{"compound": "GaAl₅P₄As₂", "space_group": "P3m1", "system": "In-on-Ga substitution, 1 out of 4", "method": "HSE06", "theoretical maximum gap around the Fermi energy [eV]": 1.691, "theoretical energy separation between the highest filled and lowest empty states [eV]": 1.691}
{"compound": "TiV₃Mo₄Pd₄", "space_group": "I4mm", "method": "SevenNet-0 (machine-learned potential)", "Voigt–Reuss–Hill shear modulus [GPa]": 42.89, "polycrystalline Young's modulus (Hill) [GPa]": 118.7, "frequency of the highest optical mode at Γ in the computed cell [cm⁻¹]": 236.1, "enthalpy of mixing ΔH_mix from the P4/nmm end members VMoPd and TiMoPd [meV per atom]": -1.512, "Poisson's ratio from the Hill-averaged bulk and shear moduli": 0.384, "longitudinal sound velocity vl (polycrystalline) [km/s]": 4.931}
{"compound": "SrScHfPt₂", "space_group": "I4̄m2", "method": "PBEsol", "D(E) averaged from about 0.2 eV below to about 0.2 eV above EF [states/eV per atom]": 0.861, "Voigt–Reuss–Hill shear modulus [GPa]": 29.39, "polycrystalline Young's modulus (Hill) [GPa]": 80.28, "stiffness matrix element C11 [GPa]": 134.0, "stiffness matrix element C12 [GPa]": 88.80, "stiffness matrix element C13 [GPa]": 80.89}
{"compound": "Mo2Ru3Ni", "space_group": "P3m1", "method": "HSE06", "theoretical Eg [eV]": 0.00}
{"compound": "CaCuSn", "space_group": "P31m", "system": "neutral Ca self-interstitial, 27-atom supercell, referenced to the pure elements", "method": "r²SCAN", "remark": "doubtful: the cell, or its vacuum, may be too small for this result", "ΔEf [eV]": 2.19}
{"compound": "Mg₃RhCu₂", "space_group": "P3̄m1", "system": "(101̄0) slab, slab thickness = 15.2 Å", "method": "r²SCAN", "surface energy per unit area [J/m^2]": 1.29}
{"compound": "Au₆Ag", "space_group": "P4/mmm", "system": "Zn-on-Ag substitution, 1 out of 4", "method": "r²SCAN", "D(E) averaged from about 0.4 eV below to about 0.4 eV above EF [states/eV per atom]": 0.244}
{"compound": "Mg₆RhAg", "space_group": "I4/mmm", "system": "(100) slab, slab thickness = 9.1 Å", "method": "rev-vdW-DF2", "D(E) averaged from about 0.2 eV below to about 0.2 eV above EF [states/eV per atom]": 0.453}
{"compound": "Pt2S3", "space_group": "R-3m", "method": "rev-vdW-DF2", "D(E) averaged from about 0.4 eV below to about 0.4 eV above EF [states/eV per atom]": 0.247}
{"compound": "Mg₂GeO₄", "space_group": "Pbam", "system": "(010) slab, slab thickness = 18.0 Å", "method": "HISS", "E_vac − E_CBM [eV]": 2.10}
{"compound": "HfPtSi", "space_group": "P2₁/m", "system": "(010) slab, slab thickness = 7.8 Å", "method": "PBEsol", "work function [eV]": 4.56}
{"compound": "Al₆N₄AsP", "space_group": "Cm", "method": "HSE06", "direction-averaged hole mass mh (harmonic mean) [m₀]": 0.944, "enthalpy of mixing ΔH_mix from the Cmc21 end members Al₃N₂P and Al₃N₂As [meV per atom]": 1.629}
{"compound": "Nb₂Ir₂In", "space_group": "P4/mbm", "system": "(100) slab, slab thickness = 11.5 Å", "method": "PET-OMat-S (machine-learned potential)", "surface energy per unit area [J/m^2]": 2.04}
{"compound": "RhPt₅Zn₆", "space_group": "P2/m", "system": "neutral Pt monovacancy (next to 4 Pt and 8 Zn), 24-atom supercell", "method": "LDA", "D(E) averaged from about 0.4 eV below to about 0.4 eV above EF [states/eV per atom]": 0.281}
{"compound": "Hf₅Zr₂N₂", "space_group": "C2/m", "method": "PBEsol", "bulk elastic modulus [GPa]": 144}
{"compound": "ordered MgSe₀.₅Te₀.₅", "space_group": "I4̄2d", "system": "(110) slab, slab thickness = 17.5 Å", "method": "r²SCAN", "IP [eV]": 6.18}
{"compound": "Ni₂SnAs", "space_group": "Pmmn", "method": "r2SCAN+rVV10", "D(E) averaged from about 0.2 eV below to about 0.2 eV above EF [states/eV per atom]": 0.513}
{"compound": "SiSbTe₂S", "space_group": "P1", "method": "PBEsol+D3(BJ)", "remark": "doubtful: it includes the strain energy of another functional's geometry", "enthalpy of mixing ΔH_mix from the R3̄ end members SiSbTe₃ and SiSbS₃ [meV per atom]": 15.88}
{"compound": "CoPt3Ni3", "space_group": "Imm2", "system": "(010) surface, 7.2 Å film", "method": "PBEsol", "work function [eV]": 5.23}
{"compound": "La2PtAs2", "space_group": "P63/mmc", "system": "(10-10) surface, 3.8 Å film", "method": "HSE06", "theoretical Eg [eV]": 0.50}
{"compound": "YSiO", "space_group": "R3̄m", "system": "(112̄0) slab, slab thickness = 9.4 Å", "method": "rev-vdW-DF2", "work function [eV]": 3.67}
{"compound": "Ba₂CdAsBi", "space_group": "Cmc2₁", "system": "(110) slab, slab thickness = 18.3 Å", "method": "LDA", "theoretical Eg [eV]": 0.37}
{"compound": "CrFeSi", "space_group": "F-43m", "system": "(110) surface, 9.4 Å film", "method": "LDA", "remark": "doubtful: it includes the strain energy of another functional's geometry", "surface energy per unit area [J/m^2]": 3.16}
{"compound": "Ru2Ni2Cu3", "space_group": "R3m", "method": "r²SCAN", "lattice parameter a [Å]": 2.580, "unit cell dimension c [Å]": 43.53}
{"compound": "Ca₃Mg₂In₃", "space_group": "Immm", "method": "r2SCAN+D3(BJ)-ATM", "theoretical Eg [eV]": 0.00}
{"compound": "ordered Cd₀.₅Hg₀.₅Te", "space_group": "Pmn2₁", "method": "WC", "cell volume per atom [Å³/atom]": 36.7}
{"compound": "ordered InGaS₁.₅Se₁.₅", "space_group": "C2", "system": "(100) slab, slab thickness = 14.3 Å", "method": "r²SCAN", "remark": "doubtful: it includes the strain energy of another functional's geometry", "surface energy per unit area [J/m^2]": 0.34}
{"compound": "ordered InP₀.₅As₀.₂₅Sb₀.₂₅", "space_group": "Amm2", "system": "S-on-As substitution (site 1 of 2), 12.5% S-doped", "method": "HSE06", "theoretical maximum gap around the Fermi energy [eV]": 0.310, "theoretical energy separation between the highest filled and lowest empty states [eV]": 0.000}
{"compound": "RbTlI2", "space_group": "R-3m", "system": "(10-10) surface, 8.7 Å film", "method": "optB88-vdW", "IP [eV]": 5.08}
{"compound": "D022 Pd₃In", "system": "Y-on-In substitution, 12.5% Y-doped", "method": "mBEEF", "D(E) averaged from about 0.4 eV below to about 0.4 eV above EF [states/eV per atom]": 0.546}
{"compound": "Mg₂Ga", "space_group": "R32", "method": "r²SCAN", "D(E) averaged from about 0.2 eV below to about 0.2 eV above EF [states/eV per atom]": 0.331}
{"compound": "chalcopyrite CdSiAs₂", "space_group": "I4̄2d", "system": "Ir-on-Si substitution, 1 out of 8", "method": "LDA", "remark": "doubtful", "M_tot per cell [μB]": 0.000, "highest spin magnetic moment among all atomic sites [μB]": 0.000}